Compound; System; Method; Remark; Result
Sc(MeCp)3 adsorbed on hydroxylated α-Al2O3(0001), with 15.3 bridging OH per nm²; coverage 0.73 per nm², intact; rev-vdW-DF2//r2SCAN+rVV10; "not checked against measurements; partly dissociated, with a bond stretched by over 18%"; adsorption energy (negative if bound) -0.82 eV
HfCp(NMe2)3 adsorbed on bare monoclinic HfO2(-111); coverage 0.76 × 10¹⁴ cm⁻², molecular state; r2SCAN+rVV10; not checked against measurements; adsorption energy (negative if bound) -3.05 eV
H2(ads) on bare cubic-phase TaN(100), distorted; coverage 0.65 × 10¹⁴ cm⁻², molecular state; rev-vdW-DF2; "the same calculation in r2SCAN+rVV10 missed its lab check; the thin slab distorts; the surface is metastable, as it has a lower form"; adsorption energy (negative if bound) -0.09 eV
SiH3Cl on the (111) surface of copper; -; rev-vdW-DF2; this method missed its lab check; "adsorption energy (negative if bound) -0.39 eV; formation energy (against SiH4(g), HCl(g) and H2(g)) -1.14 eV"
SiI2/δ-Ni2Si(100) (Ni-terminated, axes b < a < c); -; RPBE//rev-vdW-DF2; "the same calculation in rev-vdW-DF2 missed its lab check; a bond is so stretched that an adsorbate may be little more than its pieces"; "adsorption energy (negative if bound) -2.39 eV; formation energy (against HI(g), SiH4(g) and H2(g)) -2.42 eV"
C2H6 on the mixed aluminum/scandium-terminated Al3Sc (111) surface; -; optB88-vdW//rev-vdW-DF2; the same calculation in rev-vdW-DF2 missed its lab check; "adsorption energy (negative if bound) -0.33 eV; formation energy (against CH4(g) and H2(g)) 0.38 eV"
GeH4 adsorbed on TiN(111), with a full layer of NH in the places of the next N; coverage 1.08 per nm², intact; rev-vdW-DF2; "not checked against measurements; an idealized termination"; adsorption energy (negative if bound) -0.20 eV
HfI4 adsorbed on α-cristobalite SiO2(101) with 2.4 OSiMe3 and 2.4 OH per nm²; coverage 0.61 per nm², intact; HSE06-D3//r2SCAN+rVV10; "not checked against measurements; distant slab atoms move, so it may depend on the cell's size; one of several forms of this termination"; adsorption energy (negative if bound) -0.83 eV
HF adsorbed on Si(100)-(2×1), with one NH2 and one H on each dimer, and every NH2 on the same side of the row; coverage 0.85 per nm², intact; CCSD(T)-corrected RPA+rSE//r2SCAN+rVV10; not checked against measurements; adsorption energy (negative if bound) -0.66 eV
H2S/diamond(111) with 1 ML of H atop the surface C atoms; coverage 1.14 × 10¹⁴ cm⁻², molecular state; RPA@PBEsol//r2SCAN+rVV10; not checked against measurements; adsorption energy (negative if bound) -0.09 eV
Ta(NMe2)5 adsorbed on bare MgO(100); coverage 0.71 per nm², intact; HSE06-D3//r2SCAN+rVV10; not checked against measurements; adsorption energy (negative if bound) -1.38 eV
CO on clean amorphous InGaZnO4; coverage 0.86 × 10¹⁴ cm⁻², molecular state; HSE06-D3//r2SCAN+rVV10; "not checked against measurements; one small patch, and a learned potential made the glass; a bond of the surface opens"; adsorption energy (negative if bound) -1.15 eV
AlMe2(OiPr) adsorbed on Ru(0001), with a full layer of H in fcc hollows; coverage 0.99 × 10¹⁴ cm⁻², molecular state; r2SCAN+rVV10; "not checked against measurements; counts from the monomer, though the vapour can be largely dimers; at best metastable, as a reacted form is lower in r2SCAN+rVV10"; adsorption energy (negative if bound) -0.81 eV
BMe3 adsorbed on Si0.5Ge0.5(100)-(2×1), with one H on each dimer atom; coverage 0.82 × 10¹⁴ cm⁻², molecular state; RPBE-D3//r2SCAN+rVV10; "not checked against measurements; one random arrangement of the alloy"; adsorption energy (negative if bound) -0.27 eV
H2O/InP(110), clean surface; coverage 0.68 × 10¹⁴ cm⁻², molecular state; r2SCAN+rVV10; this method missed its lab check; adsorption energy (negative if bound) -0.99 eV
CoCp(CO)2 adsorbed on Ge(100)-(2×1), with one H on each dimer atom; coverage 0.78 × 10¹⁴ cm⁻², molecular state; RPBE-D3//r2SCAN+rVV10; not checked against measurements; adsorption energy (negative if bound) -0.41 eV
MoOCl4 adsorbed on Mo(110) with an Zn precoverage of 14.3 nm⁻²; slab cell with a surface area of 1.12 nm²; rev-vdW-DF2; this method missed its lab check on clean surfaces; adsorption energy (negative if bound) -2.48 eV
AlH2(Me-amd) adsorbed on Rh(111); Me-amd: N,N'-dimethylacetamidinate; rev-vdW-DF2; "this method missed its lab check; a bond is so stretched that an adsorbate may be little more than its pieces; some starts fell apart, so it may be short-lived"; "adsorption energy (negative if bound) -3.66 eV; formation energy (against Al(s), CH4(g), NH3(g) and H2(g)) 0.45 eV"
surface species SiI3OCH(CH2N(CH3)2)(CH3) on mixed-terminated (Ni/Si) NiSi(111); -; r2SCAN+rVV10//rev-vdW-DF2; the same calculation in rev-vdW-DF2 missed its lab check; "adsorption energy (negative if bound) -1.99 eV; formation energy (against CH4(g), NH3(g), H2O(g), SiH4(g), HI(g) and H2(g)) 0.08 eV"
SiI3CH3 on the Mo/Si-terminated (110) surface of tetragonal MoSi2; -; RPBE//rev-vdW-DF2; the same calculation in rev-vdW-DF2 missed its lab check; "adsorption energy (negative if bound) -1.19 eV; formation energy (against CH4(g), SiH4(g), HI(g) and H2(g)) -2.78 eV"
adsorbed (CH3)3Ga on a bare Cu2O(111) surface; coverage 0.81 × 10¹⁴ cm⁻², molecular state; rev-vdW-DF2//r2SCAN+rVV10; "not checked against measurements; partly dissociated, with a bond stretched by over 18%; at best metastable, as a reacted form is lower in r2SCAN+rVV10"; adsorption energy (negative if bound) -1.47 eV
HBr adsorbate on the silicon-terminated (111) face of TiSi2 in the C54 structure; -; rev-vdW-DF2; this method missed its lab check; adsorption energy (negative if bound) -0.26 eV
HfCl4 adsorbed on a free monolayer of WS2; coverage 0.72 per nm², intact; rev-vdW-DF2//r2SCAN+rVV10; not checked against measurements; adsorption energy (negative if bound) -0.41 eV
O2 on the 0.25 ML fcc-O (2×2) precovered Ir(111) surface; coverage 0.98 × 10¹⁴ cm⁻², molecular state; rev-vdW-DF2; not checked against measurements; adsorption energy (negative if bound) -1.26 eV